We ran r2SCAN meta-GGA on a defect pair of Al substituting for Ga and Zn substituting for Ga in β-gallium oxide [No. 12] (charge state -1, at the Ga site coordinated by 6 O at 1.94–2.07 Å) and found that its average Bader charge of 2 Ga atoms 4.5 Å from the defect center is 2.00 e.
When Ga substituting for Si in titanium silicon carbide [No. 194] is calculated with r2SCAN meta-GGA, the q_Bader(Ga) is -0.77 e, the Ga site moment, m(Ga) is 0 μ_B, the trace of the relaxation volume tensor is 2.8 Å³, the minimum Ga-Ti distance is 2.72 Å and the minimum Ga-Si distance is 3.03 Å.
We ran r2SCAN meta-GGA on a defect pair of Mg substituting for Ga and a P vacancy defect in cubic gallium phosphide (charge state 0) (remark: the vacancy's electrons may be shared out unevenly) and found that its average Bader charge of 2 Ga atoms 2.6 Å from the defect center is 0.41 e, its average Bader charge of 3 P atoms 3.1 Å from the defect center is -1.03 e, its q_Bader(Ga) for one atom 3.1 Å from the defect center is 0.68 e, its average Bader charge of 4 P atoms 3.9 Å from the defect center is -0.79 e, its average Bader charge of 2 P atoms 4.0 Å from the defect center is -0.79 e and its average Bader charge of 2 Ga atoms 4.1 Å from the defect center is 0.79 e.
When W at an interstitial site in wurtzite gallium nitride (charge state 0) is calculated with r2SCAN meta-GGA (remark: metastable, as the same atoms form a lower defect), the average Bader charge of 2 Ga atoms 2.8 Å from the defect center is 1.58 e, the average Bader charge of 2 N atoms 3.0 Å from the defect center is -1.60 e, the average Bader charge of 3 N atoms 3.5 Å from the defect center is -1.60 e, the q_Bader(Ga) for one atom 3.5 Å from the defect center is 1.63 e, the q_Bader(Ga) for one atom 3.7 Å from the defect center is 1.63 e and the q_Bader(N) for one atom 3.7 Å from the defect center is -1.61 e.